DFT results

Compound  Symmetry  Functional  Remark  Maximum zone-center phonon frequency (no LO-TO splitting) [cm^-1]
CaPb3Se4  Cmmm  HSEsol  without LO-TO splitting  183
Ba2WO5  Pnma  HSE06 hybrid DFT  without LO-TO splitting  864